Computed values

monoclinic HfZr2N2 (space group #10) by rSCAN (remark: doubtful: it includes the strain energy of another functional's geometry) → mixing energy relative to Hf3N2 and Zr3N2 in the R-3m structure -1.916 meV atom⁻¹